Calculated properties

With LDA, we obtain for the (11-20) MgCdZnO3 surface in P3m1, #156 (7.9 Å slab) an electron affinity of 4.7 eV.

Experiment gives Ta2O5 (phase not stated) an electron affinity of 3.2 eV. Calculations on the (010) surface of Ta2O5 in Cmmm (6.6 Å film) with PBE yield an electron affinity of 3.7 eV.

With B3LYP, we obtain for the (001) scheelite-type PbMoO4 surface (12.0 Å slab) an electron affinity of 3.9 eV.

Calculations on a 2D sheet of SnGeS2Se2 in P2/m, #10 (3-layer) with PBEsol+D3(BJ) yield an electron affinity of 5.6 eV.

With PBE+D3(BJ), we obtain for a sheet of Pt2S2SeTe in P3m1 (1 layer) (remark: doubtful) an electron affinity of 5.5 eV.

Calculations on the (010) gamma-AlH3 surface (11.0 Å slab) with PBEsol yield an electron affinity of 3.4 eV.

With PBE, we obtain for a (11-20) thin film of Al2CTe (slab thickness of about 7 Å, surface indexed in the ordered cell) an electron affinity of 3.9 eV.

With optB88-vdW, we obtain for a sheet of 3R-WS2 in R3m (3 layers) (remark: doubtful) an electron affinity of 4.1 eV.

Calculations on the (11-20) surface of PbSnSTe in R3m (8.6 Å film) with r²SCAN+rVV10 yield an electron affinity of 3.6 eV.

Calculations on the (110) zinc blende BP surface (6.4 Å slab) with SCAN yield an electron affinity of 5.1 eV.

Calculations on the (010) Si2CGe surface in Cm, #8 (3.4 Å slab) with PBEsol yield an electron affinity of 4.1 eV.

With r²SCAN+D3(BJ), we obtain for a 2D sheet of Bi2Te2Se in R-3m, #166 (1-layer-thick film) an electron affinity of 4.4 eV.

With WC, we obtain for the (100) Ag2Se surface in Cmcm, #63 (9.0 Å slab) an electron affinity of 4.7 eV.

Calculations on a 2D sheet of Bi3SbSeTe5 with HSE06@PBE (remark: doubtful) yield an electron affinity of 4.4 eV.

With HSE06, we obtain for a 2D sheet of HfSnS2Se2 in Pm, #6 (1-layer-thick film) (remark: doubtful) an electron affinity of 6.1 eV.

With rev-vdW-DF2, we obtain for a 2D sheet of HfZrSn2S8 in Pm, #6 (1-layer-thick film) an electron affinity of 5.5 eV.